Calculated properties

compound & symmetry & system & functional & remark & result \\
\hline
TaIr$_{4}$Al$_{5}$ & P4/mmm, No. 123 & substitutional Zr impurity at the Ta site (ZrTa), 1 in 4 & PBEsol & - & electronic density of states near the Fermi level (within about 0.4 eV) 0.261 states/eV per atom \\
NaFeO6I & P312 & (11-20) surface, 5.0 Å film & r²SCAN & - & largest on-site spin moment 2.824 μB \\
Hf$_{4}$ZrSe$_{10}$ & C2/m, No. 12 & nanosheet, 1 layer & r2SCAN+D3(BJ) & - & electron affinity χ 4.97 eV \\
InGaN$_{2}$ & Cc, No. 9 & neutral Ga-site vacancy (VGa) (site 2 of 2), 32-atom cell & WC & - & net spin magnetisation per cell 2.992 μB; largest on-site spin moment 0.707 μB \\
Sc$_{3}$IrO (10$\bar{1}$0) & R$\bar{3}$c, No. 167 & 7.0 Å film & HSE06 & doubtful: it includes the strain energy of another functional's geometry & surface energy σ 1.32 J/m2 \\
Fe$_{4}$Pt$_{3}$Cu$_{2}$ & C2/m, No. 12 & - & PBEsol & - & electronic density of states near the Fermi level (within about 0.4 eV) 0.784 states/eV per atom; spin polarisation in the vicinity of the Fermi level -46.52 %; largest on-site spin moment 2.763 μB \\
WRhPt & I4mm, No. 107 & - & LDA & doubtful: it includes the strain energy of another functional's geometry & formation enthalpy -0.25 eV per atom \\
Rb2TeO2F4 & C2/m & (110) surface, 10.4 Å film & PBEsol & - & electron affinity χ 2.66 eV \\